Compound, Space group, Case, Method, Remark, Result, lab value
Fr₄AuCl₃, "Cmmm, No. 65", -, HSE, -, computed largest energy gap near the Fermi level 3.615 eV; computed HOMO-LUMO energy gap ΔE_HL 3.615 eV, -
Rb₂VMnF₆, "Fm3̄m, No. 225", "Zr_V, substitution level 1/4", DSH, -, computed largest energy gap near the Fermi level 3.695 eV; total spin moment m_s of the cell 9 Bohr magnetons; maximum local spin moment 4.713 Bohr magnetons, -
RbK₂Mn₂F₇, "I4/mmm, No. 139", "Ga_Mn, substitution level 1/4", SCAN+rVV10, "not the ground state; doubtful: the moment doesn't fit the electron count, so bands are partly filled on this k-mesh", computed largest energy gap near the Fermi level 1.347 eV; computed HOMO-LUMO energy gap ΔE_HL 0.000 eV, -
Ga₂Al₅As₇, "R3m, No. 160", "neutral V_As (site 2 of 7), periodic cell with 42 atoms", LDA, -, computed largest energy gap near the Fermi level 0.318 eV; computed HOMO-LUMO energy gap ΔE_HL 0.000 eV, -
Rb3KAg2Sb2, Pm, "Sr substituting for K, 1 in 4", HSE, -, computed largest energy gap near the Fermi level 1.508 eV; computed HOMO-LUMO energy gap ΔE_HL 0.000 eV, -
trigonal LN, -, "Ru_Li, doped with 12.5% ruthenium", HSE, -, computed largest energy gap near the Fermi level 2.676 eV; computed HOMO-LUMO energy gap ΔE_HL 0.000 eV, undoped LiNbO3 (R3c): optical gap 3.78 eV
LiAcSbH, "P3m1, No. 156", -, HSE, -, computed largest energy gap near the Fermi level 1.969 eV; computed HOMO-LUMO energy gap ΔE_HL 1.969 eV, -
PbB2ZrO6, R-3, "neutral B vacancy, 30-atom cell", HISS, -, computed largest energy gap near the Fermi level 3.464 eV; computed HOMO-LUMO energy gap ΔE_HL 1.358 eV; total spin moment m_s of the cell 1 Bohr magnetons; maximum local spin moment 0.303 Bohr magnetons, -
ordered GaP₀.₇₅Sb₀.₂₅, "I4̄2m, No. 121", "N_P (site 2 of 2), substitution level 1/12", PBE0, -, computed largest energy gap near the Fermi level 2.071 eV; computed HOMO-LUMO energy gap ΔE_HL 2.071 eV, -
GaAl₅P₆, "P31m, No. 157", -, r2SCAN+D4, -, computed largest energy gap near the Fermi level 2.049 eV; computed HOMO-LUMO energy gap ΔE_HL 2.049 eV, -
α-lead monoxide, "P4/nmm, No. 129", "As_Pb, substitution level 1/16", rev-vdW-DF2, -, computed largest energy gap near the Fermi level 1.205 eV; computed HOMO-LUMO energy gap ΔE_HL 0.000 eV, "undoped PbO (α, P4/nmm): band gap 1.96 eV (direct)"
BaSiP2O8, C2/m, "As substituting for P, 1 in 8", HSE, -, computed largest energy gap near the Fermi level 6.927 eV; computed HOMO-LUMO energy gap ΔE_HL 6.927 eV, -
ordered Na₀.₅Li₀.₅BeP, "P3̄m1, No. 164", "Al_Be, substitution level 1/8", HSE, -, computed largest energy gap near the Fermi level 1.985 eV; computed HOMO-LUMO energy gap ΔE_HL 0.000 eV, -
Rb3OI, Pm-3m, -, HSE, -, computed largest energy gap near the Fermi level 1.642 eV; computed HOMO-LUMO energy gap ΔE_HL 1.642 eV, -
beryllium diphosphide (BeP₂), "C2/c, No. 15", "Al_P (site 1 of 5), substitution level 1/16", HSE12s, -, computed largest energy gap near the Fermi level 0.207 eV; computed HOMO-LUMO energy gap ΔE_HL 0.207 eV; total spin moment m_s of the cell 0.001 Bohr magnetons; maximum local spin moment 0.000 Bohr magnetons, -
ordered Cd₀.₈₇₅Hg₀.₁₂₅S₀.₇₅Te₀.₂₅, "P3m1, No. 156", "neutral V_S (site 6 of 6), periodic cell with 48 atoms", B1WC, -, computed largest energy gap near the Fermi level 0.865 eV; computed HOMO-LUMO energy gap ΔE_HL 0.865 eV, -